With LAK on r2SCAN geometries, we obtain for a Ga atom (bonded to 4 O; 3.72 Å from the defect) at an O vacancy holding two H (charge +2; as one H on metal and a hydroxyl; the missing O was bonded to 2 In and 1 Ga; nearest metals Ga at 1.8 Å, In at 2.1 Å, In at 3.0 Å, Ga at 3.7 Å and Ga at 3.7 Å) in amorphous InGaZnO4 (remark: such values missed their lab check; a learned potential made the glass) a quadrupole coupling C_Q of ⁷¹Ga of -14.2 MHz.